Task: estimate the r2SCAN+rVV10 result for monoclinic BiAgSrS₃ [P2₁/m].
Answer: occupation n_4d per Ag atom 9.8, normalized first moment of the occupied Ag 4d projected density of states about the VBM -3.74 eV, occupation n_6s per Bi atom 2.0, normalized first moment of the occupied Bi 6s projected density of states about the VBM -10.27 eV, occupation n_6p per Bi atom 2.2 and occupation n_3p per S atom 5.0

Task: estimate the r2SCAN result for Sc5Pt6Sn [Immm].
Answer: occupation n_5p per Sn atom 3.0 and E_F-referenced center of mass of the occupied Sn 5p partial DOS -3.91 eV

Task: estimate the r2SCAN result for Li4Er3TmS8 [R-3m].
Answer: occupation n_5d per Er atom 1.9, occupation n_5d per Tm atom 1.8, occupation n_3p per S atom 4.9 and normalized first moment of the occupied S 3p projected density of states about the VBM -1.84 eV

Q: What does r2SCAN give for Sr2Ag3Sn6 [P-62m]?
A: The occupation n_4d per Ag atom is 9.8, the E_F-referenced center of mass of the occupied Ag 4d partial DOS is -5.57 eV, the occupation n_5s per Sn atom is 1.6, the E_F-referenced center of mass of the occupied Sn 5s partial DOS is -7.32 eV, the occupation n_5p per Sn atom is 2.9 and the E_F-referenced center of mass of the occupied Sn 5p partial DOS is -2.96 eV.

Q: What does r2SCAN+U give for monoclinic MoWGaO₆ [Pc]?
A: The occupation n_4s per Ga atom is 0.5, the normalized first moment of the occupied Ga 4s projected density of states about the VBM is -7.04 eV, the occupation n_4p per Ga atom is 0.7, the normalized first moment of the occupied Ga 4p projected density of states about the VBM is -5.46 eV, the occupation n_5d per W atom is 3.2 and the normalized first moment of the occupied W 5d projected density of states about the VBM is -4.51 eV.

Task: estimate the r2SCAN result for tetragonal GaZn₂Cu [P4/mmm].
Answer: occupation n_3d per Cu atom 9.8, E_F-referenced center of mass of the occupied Cu 3d partial DOS -3.62 eV, occupation n_3d per Zn atom 10, E_F-referenced center of mass of the occupied Zn 3d partial DOS -7.99 eV, occupation n_4s per Ga atom 1.6 and E_F-referenced center of mass of the occupied Ga 4s partial DOS -6.57 eV

Q: What does r2SCAN give for monoclinic NbGaBaO₅ [C2/c]?
A: The occupation n_4d per Nb atom is 2.5, the normalized first moment of the occupied Nb 4d projected density of states about the VBM is -3.30 eV, the occupation n_2p per O atom is 5.0 and the normalized first moment of the occupied O 2p projected density of states about the VBM is -1.85 eV.

Task: estimate the r2SCAN result for hexagonal GaMgSc [P6₃/mmc].
Answer: occupation n_3d per Sc atom 1.9, E_F-referenced center of mass of the occupied Sc 3d partial DOS -1.25 eV, occupation n_4s per Ga atom 1.4, E_F-referenced center of mass of the occupied Ga 4s partial DOS -6.33 eV, occupation n_4p per Ga atom 3.3 and E_F-referenced center of mass of the occupied Ga 4p partial DOS -1.91 eV

Task: estimate the r2SCAN+U result for monoclinic VCsF₅ [C2/c].
Answer: occupation n_5p per Cs atom 6.0, normalized first moment of the occupied Cs 5p projected density of states about the VBM -6.02 eV, occupation n_3d per V atom 2.7, normalized first moment of the occupied V 3d projected density of states about the VBM -3.92 eV, occupation n_2p per F atom 5.6 and normalized first moment of the occupied F 2p projected density of states about the VBM -3.84 eV

Task: estimate the r2SCAN result for cubic PtRhSr₂Ba₆ [Fm3̄m].
Answer: occupation n_5p per Ba atom 6.0, E_F-referenced center of mass of the occupied Ba 5p partial DOS -14.09 eV, occupation n_4d per Rh atom 9.1, E_F-referenced center of mass of the occupied Rh 4d partial DOS -1.57 eV, occupation n_5d per Pt atom 9.5 and E_F-referenced center of mass of the occupied Pt 5d partial DOS -2.73 eV

Task: estimate the r2SCAN result for orthorhombic InCu₂La [Pmma].
Answer: occupation n_5d per La atom 2.4, E_F-referenced center of mass of the occupied La 5d partial DOS -2.11 eV, occupation n_4f per La atom 0.2, E_F-referenced center of mass of the occupied La 4f partial DOS -1.70 eV, occupation n_3d per Cu atom 9.7 and E_F-referenced center of mass of the occupied Cu 3d partial DOS -3.03 eV

Task: estimate the r2SCAN result for hexagonal IrPt₃O₈ [P6₃mc].
Answer: occupation n_5d per Pt atom 7.6, normalized first moment of the occupied Pt 5d projected density of states about the VBM -4.21 eV, occupation n_5d per Ir atom 6.7, normalized first moment of the occupied Ir 5d projected density of states about the VBM -3.22 eV, occupation n_2p per O atom 4.8 and normalized first moment of the occupied O 2p projected density of states about the VBM -4.71 eV

Task: estimate the r2SCAN result for ZrRhIn [P-62m].
Answer: occupation n_4d per Zr atom 2.9, E_F-referenced center of mass of the occupied Zr 4d partial DOS -2.18 eV, occupation n_4d per Rh atom 8.3, E_F-referenced center of mass of the occupied Rh 4d partial DOS -2.59 eV, occupation n_5s per In atom 1.1 and E_F-referenced center of mass of the occupied In 5s partial DOS -6.24 eV

Q: What does r2SCAN give for monoclinic NpCu₂Ra₂S₅ [C2/m]?
A: The occupation n_3d per Cu atom is 9.7, the normalized first moment of the occupied Cu 3d projected density of states about the VBM is -1.93 eV, the occupation n_6d per Np atom is 2.4, the occupation n_5f per Np atom is 4.0, the normalized first moment of the occupied Np 5f projected density of states about the VBM is -1.07 eV and the occupation n_3p per S atom is 5.0.

Task: estimate the r2SCAN+U+rVV10 result for monoclinic MnCo₅O₁₂ [C2/m].
Answer: occupation n_3d per Co atom 6.9, normalized first moment of the occupied Co 3d projected density of states about the VBM -3.56 eV, occupation n_3d per Mn atom 4.8, normalized first moment of the occupied Mn 3d projected density of states about the VBM -3.78 eV, occupation n_2p per O atom 4.8 and normalized first moment of the occupied O 2p projected density of states about the VBM -3.01 eV

Q: What does r2SCAN+rVV10 give for monoclinic RbCsGeTe₂Se [C2/m]?
A: The occupation n_5p per Cs atom is 6.0, the normalized first moment of the occupied Cs 5p projected density of states about the VBM is -8.15 eV, the occupation n_4p per Rb atom is 6.0, the normalized first moment of the occupied Rb 4p projected density of states about the VBM is -10.78 eV, the occupation n_4s per Ge atom is 1.3 and the normalized first moment of the occupied Ge 4s projected density of states about the VBM is -9.06 eV.

Task: estimate the r2SCAN result for monoclinic RhAcF₇ [P2₁].
Answer: occupation n_2p per F atom 5.5 and normalized first moment of the occupied F 2p projected density of states about the VBM -3.53 eV

Q: What does r2SCAN give for La3Zn2Si3 [Cmcm]?
A: The occupation n_5d per La atom is 2.4, the E_F-referenced center of mass of the occupied La 5d partial DOS is -1.92 eV, the occupation n_4f per La atom is 0.1, the E_F-referenced center of mass of the occupied La 4f partial DOS is -1.66 eV, the occupation n_3d per Zn atom is 9.9 and the E_F-referenced center of mass of the occupied Zn 3d partial DOS is -7.58 eV.

Q: What does r2SCAN+U give for Tutton salt K₂Ni(SeO₄)₂·6H₂O?
A: The occupation n_3p per K atom is 6.0, the normalized first moment of the occupied K 3p projected density of states about the VBM is -11.27 eV, the occupation n_3d per Ni atom is 8.2, the normalized first moment of the occupied Ni 3d projected density of states about the VBM is -1.77 eV, the occupation n_1s per H atom is 0.4 and the normalized first moment of the occupied H 1s projected density of states about the VBM is -6.98 eV.

Task: estimate the r2SCAN result for orthorhombic Be₂Ir [Cmcm].
Answer: occupation n_5d per Ir atom 8.0 and E_F-referenced center of mass of the occupied Ir 5d partial DOS -3.28 eV

Q: What does r2SCAN give for orthorhombic ScZnKS₃ [Cmcm]?
A: The occupation n_3p per K atom is 6.0, the normalized first moment of the occupied K 3p projected density of states about the VBM is -13.16 eV, the occupation n_3d per Zn atom is 10, the normalized first moment of the occupied Zn 3d projected density of states about the VBM is -6.30 eV, the occupation n_3d per Sc atom is 1.6 and the occupation n_3p per S atom is 5.0.

Q: What does r2SCAN give for monoclinic TmTl₂NaF₆ [C2/m]?
A: The occupation n_6s per Tl atom is 1.9, the normalized first moment of the occupied Tl 6s projected density of states about the VBM is -1.72 eV, the occupation n_6p per Tl atom is 0.4, the normalized first moment of the occupied Tl 6p projected density of states about the VBM is -2.46 eV, the occupation n_5d per Tm atom is 1.1 and the normalized first moment of the occupied Tm 5d projected density of states about the VBM is -3.01 eV.

Q: What does r2SCAN give for La3Ag3In [C2/m]?
A: The occupation n_5d per La atom is 2.2, the E_F-referenced center of mass of the occupied La 5d partial DOS is -1.56 eV, the occupation n_4f per La atom is 0.1, the E_F-referenced center of mass of the occupied La 4f partial DOS is -1.33 eV, the occupation n_4d per Ag atom is 9.7 and the E_F-referenced center of mass of the occupied Ag 4d partial DOS is -5.13 eV.

Q: What does r2SCAN give for cubic RuVAs [F4̄3m]?
A: The occupation n_4p per As atom is 3.7 and the normalized first moment of the occupied As 4p projected density of states about the VBM is -4.04 eV.